Computed values

H2S adsorbed on Ru(0001), with a quarter layer of O in hcp hollows (2×2) (coverage 0.99 per nm², intact) was studied in rev-vdW-DF2, where its shortest bond from adsorbate S to surface Ru equals 2.40 Å.